{"formula": "AuZn8", "sg": "I4/mmm", "xc": "r2SCAN meta-GGA", "remark": "elastically unstable", "density [g/cm³]": 9.15}
{"formula": "Ho3Co2Ge3", "sg": "Cmcm", "xc": "r2SCAN meta-GGA", "shear modulus [GPa]": 68.4, "Young's modulus [GPa]": 168, "Poisson ratio": 0.23, "density [g/cm³]": 9.24, "hydrostatic bulk modulus [GPa]": 103, "universal anisotropy index": 0.08}
{"formula": "CsHTe", "sg": "Amm2", "xc": "r2SCAN + SOC", "valence spin splitting [meV]": 0.00, "conduction spin splitting [meV]": 2}
{"formula": "La4Bi2PN2", "sg": "C2/m", "xc": "r2SCAN+rVV10", "mean Bader basin volume (La) [Å³]": 24.7, "mean Bader basin volume (Bi) [Å³]": 51.3, "mean Bader basin volume (P) [Å³]": 33.1, "mean Bader basin volume (N) [Å³]": 16.8}
{"formula": "MgC20N2F28", "sg": "P-1", "xc": "r2SCAN+rVV10", "field gradient Vzz (Mg) [×10²¹ V/m²]": -6.46, "field gradient's asymmetry (Mg)": 0.08, "quadrupole coupling size (Mg) [MHz]": 31.1, "highest NQR line (Mg) [MHz]": 9.31, "field gradient Vzz (N) [×10²¹ V/m²]": -11.3, "field gradient's asymmetry (N)": 0.87}
{"formula": "CaMgCu2", "sg": "Pnma", "xc": "r2SCAN meta-GGA", "field gradient Vzz (Ca) [×10²¹ V/m²]": 1.63, "field gradient's asymmetry (Ca)": 0.72, "quadrupole coupling size (Ca) [MHz]": 1.61, "highest NQR line (Ca) [MHz]": 0.325, "field gradient Vzz (Mg) [×10²¹ V/m²]": -0.82, "field gradient's asymmetry (Mg)": 0.43}
{"formula": "Rb2HgV2O7", "sg": "R-3m", "xc": "r2SCAN meta-GGA", "nearest neighbours (V–O) [Å]": 1.68, "nearest neighbours (Hg–O) [Å]": 2.34, "nearest neighbours (Rb–O) [Å]": 3.05}
{"formula": "Ba6Ca2RuIr3O18", "sg": "Cm", "xc": "r2SCAN meta-GGA", "energy of formation [eV per atom]": -2.24}
{"formula": "BaLa2Zn6", "sg": "P6/mmm", "xc": "r2SCAN meta-GGA", "quadrupole coupling size (La) [MHz]": 3.74, "highest NQR line (La) [MHz]": 0.802, "field gradient Vzz (Zn) [×10²¹ V/m²]": 8.25, "field gradient's asymmetry (Zn)": 0.31, "quadrupole coupling size (Zn) [MHz]": 24.3, "highest NQR line (Zn) [MHz]": 7.16}
{"formula": "Ni5(PO4)2(P2O7)2", "sg": "P21/c", "xc": "r2SCAN+U", "elastic constant (C11) [GPa]": 145, "elastic constant (C12) [GPa]": 42.9, "elastic constant (C13) [GPa]": 40.0, "elastic constant (C22) [GPa]": 93.9, "elastic constant (C23) [GPa]": 31.7, "elastic constant (C33) [GPa]": 120}
{"formula": "Hf2MoZn", "sg": "P4/mmm", "xc": "r2SCAN meta-GGA", "wavelength (dip in reflectance) [nm]": 580, "reflectance (dip in reflectance) [%]": 47}
{"formula": "Mn2Al", "sg": "Cmcm", "xc": "r2SCAN meta-GGA", "states at the Fermi level per eV per atom of its element (Mn 3d)": 0.76, "states at the Fermi level per eV per atom of its element (Al 3p)": 0.27}
{"formula": "C20H24N6NiO4", "sg": "P-1", "xc": "r2SCAN+rVV10", "mean electron mass [electron masses]": 12.00}
{"formula": "VMo2Rh9", "sg": "P4/mmm", "xc": "r2SCAN meta-GGA", "field gradient Vzz (V) [×10²¹ V/m²]": -0.41, "field gradient's asymmetry (V)": 0.00, "quadrupole coupling size (V) [MHz]": 0.511, "highest NQR line (V) [MHz]": 0.110, "field gradient Vzz (Mo) [×10²¹ V/m²]": 0.32, "field gradient's asymmetry (Mo)": 0.00}
{"formula": "Rb3Y2PuTe6", "sg": "C2/m", "xc": "r2SCAN+rVV10", "mean Bader basin volume (Rb) [Å³]": 29.7, "mean Bader basin volume (Y) [Å³]": 16.7, "mean Bader basin volume (Pu) [Å³]": 23.5, "mean Bader basin volume (Te) [Å³]": 50.4}
{"formula": "Cs3Li2PuBr9", "sg": "P-3m1", "xc": "r2SCAN+U", "nearest neighbours (Li–Br) [Å]": 2.47, "nearest neighbours (Pu–Br) [Å]": 2.76, "nearest neighbours (Cs–Br) [Å]": 3.76}
{"formula": "NbNi3Pt4", "sg": "I4/mmm", "xc": "r2SCAN meta-GGA", "states at the Fermi level per eV per atom of its element (Nb 4d)": 0.36, "states at the Fermi level per eV per atom of its element (Ni 3d)": 1.04, "states at the Fermi level per eV per atom of its element (Pt 5d)": 0.39}
{"formula": "Ce3GeO8", "sg": "I-42m", "xc": "HSE06 hybrid DFT", "calculated least direct gap [eV]": 3.41, "calculated band gap with spin-orbit coupling [eV]": 3.26, "calculated least direct gap with spin-orbit coupling [eV]": 3.26}
{"formula": "CsHPo", "sg": "Amm2", "xc": "HSE06 hybrid DFT", "calculated band gap with spin-orbit coupling [eV]": 0.00}
{"formula": "BaRhZnGa2", "sg": "P4/mmm", "xc": "r2SCAN meta-GGA", "interband ε2 (0.5 eV)": 2.2, "interband ε2 (0.75 eV)": 3.2, "interband ε2 (1 eV)": 5.5, "interband ε2 (1.25 eV)": 13, "interband ε2 (1.5 eV)": 16, "interband ε2 (2 eV)": 18}
{"formula": "Ac2ZnMnO6", "sg": "C2/m", "xc": "r2SCAN+U shifted to the HSE06 gap", "refractive index at 589 nm (at 39° from a)": 2.37, "refractive index at 589 nm (at 15° from b)": 2.38, "refractive index at 589 nm (along c)": 2.39}
{"formula": "NbFe5", "sg": "F-43m", "xc": "r2SCAN meta-GGA", "magnetisation [T]": 1.74, "spin polarisation at Fermi level [%]": -23}
{"formula": "EuSeO4", "sg": "Cmcm", "xc": "r2SCAN meta-GGA", "mean Bader basin volume (Eu) [Å³]": 19.4, "mean Bader basin volume (Se) [Å³]": 8.7, "mean Bader basin volume (O) [Å³]": 17.0}
{"formula": "Ba3Au9Sn2", "sg": "Immm", "xc": "r2SCAN meta-GGA", "electrons per atom (filled shells, Sn 5p)": 2.9, "band centre from the Fermi level (filled shells, Sn 5p) [eV]": -3.35}